compound  case  functional  electron work function [eV]
ordered NiGe<sub>0.5</sub>Si<sub>0.5</sub>  (100)-oriented film, around 9 angstroms thick, outermost germanium swapped out for platinum  GGA-PBE  4.91